{"formula": "trigonal CsTlHfF6", "sg": "P312, no. 149", "xc": "DFT-PBEsol", "atomic volume [Å³/atom]": 24}
{"formula": "orthorhombic Hf3TiIn", "sg": "Imm2, no. 44", "case": "+1% uniaxial strain along [100]", "xc": "DFT-PBEsol", "atomic volume [Å³/atom]": 21}
{"formula": "Mg2Co3Ga", "sg": "R-3m", "case": "+1% biaxial strain in the (0001) plane", "xc": "DFT-r2SCAN", "atomic volume [Å³/atom]": 14}
{"formula": "trigonal BaLaPd2P2", "sg": "P-3m1, no. 164", "xc": "vdW-DF3-opt2", "atomic volume [Å³/atom]": 22}
{"formula": "tetragonal In4GaP5", "sg": "I-4, no. 82", "case": "-3% uniaxial strain along [100]", "xc": "DFT-HSE06", "atomic volume [Å³/atom]": 24}
{"formula": "tetragonal BeAg2GeO4", "sg": "I-4, no. 82", "xc": "vdW-DF3-opt2", "atomic volume [Å³/atom]": 12}
{"formula": "rhombohedral GaSF", "sg": "R3m, no. 160", "case": "at 4 GPa", "xc": "r2SCAN+D3(BJ)", "atomic volume [Å³/atom]": 17}
{"formula": "monoclinic HfNb2TiC4", "sg": "P2/m, no. 10", "xc": "DFT-PBEsol", "atomic volume [Å³/atom]": 11}
{"formula": "Li3YSc2S3Te3", "sg": "P31m", "xc": "DFT-PBEsol", "atomic volume [Å³/atom]": 24}
{"formula": "trigonal niobium subcarbide", "sg": "P-3m1, no. 164", "xc": "DFT-HSE06", "atomic volume [Å³/atom]": 14}
{"formula": "Nb2Fe", "sg": "P-3m1", "case": "at 2.5 GPa", "xc": "DFT-HSE06", "atomic volume [Å³/atom]": 15}
{"formula": "monoclinic Cu2InGaO4", "sg": "P2/m, no. 10", "xc": "PET-OMAD-S (machine-learned potential)", "atomic volume [Å³/atom]": 12}